Relaxed structures from a DFT study of an ordered monolayer of the amine C6H7N (R-NH2 → RNH2*, R = phenyl) on bare rutile GeO2(110)

They can include metastable forms, forms that only their symmetry keeps from distorting, and reference structures, such as a clean host or a free molecule. Many lattices were held, and may come from another functional. Learned potentials proposed many of the starting structures, and made any amorphous part.

A slab (6 C, 16 Ge, 7 H, 1 N and 32 O atoms), relaxed in rev-vdW-DF2 with the first 24 atoms held:
62
Lattice="4.6508 3.3609 0 -3.643 5.0413 0 0 0 36" pbc="T T F"
O 0.502 4.201 1
O 2.828 5.882 1
Ge -0.661 3.361 2.067
Ge 1.665 5.041 2.067
O 0.484 1.776 2.162
O 2.809 3.457 2.162
O -1.805 4.944 2.163
O 0.52 6.625 2.163
Ge 2.324 1.68 2.459
Ge 4.649 3.361 2.459
O 0.502 4.2 3.44
O 2.827 5.881 3.44
O 2.323 1.68 4.256
O 4.649 3.361 4.256
Ge 0.501 4.2 5.282
Ge 2.827 5.881 5.282
O 0.053 2.372 5.391
O 2.378 4.053 5.391
O -1.375 4.349 5.39
O 0.95 6.029 5.39
Ge 1.161 0.84 5.512
Ge 3.486 2.52 5.512
O 2.323 1.68 6.677
O 4.649 3.36 6.677
O 0.511 4.188 7.283
O 2.835 5.869 7.284
Ge -0.645 3.364 8.478
Ge 1.655 5.027 8.479
O 0.455 1.817 8.595
O 2.779 3.496 8.595
O -1.765 4.895 8.553
O 0.553 6.569 8.553
Ge -1.314 6.712 8.68
Ge 1.013 8.39 8.66
O 2.814 5.9 9.701
O 0.495 4.206 9.785
O 1.047 8.34 10.531
O -1.288 6.672 10.558
Ge 2.834 5.867 11.488
O 0.009 2.353 11.749
O 2.41 4.084 11.74
Ge 0.528 4.172 11.728
O -1.354 4.267 11.88
Ge -2.482 5.843 11.878
O 1.013 5.981 11.86
Ge -0.131 7.542 11.879
O 2.288 1.711 13.017
O 1.011 8.388 13.023
H 1.239 3.007 13.787
N 0.665 3.887 13.821
H -0.292 3.653 14.119
H 3.256 4.052 14.521
C 1.246 4.857 14.719
C 2.615 4.803 14.996
H -0.626 5.868 15.061
C 0.433 5.82 15.32
C -1.487 2.367 15.891
H -0.424 2.304 16.14
C 0.996 6.743 16.199
C -2.289 3.341 16.491
H 0.36 7.501 16.66
H -1.853 4.058 17.19
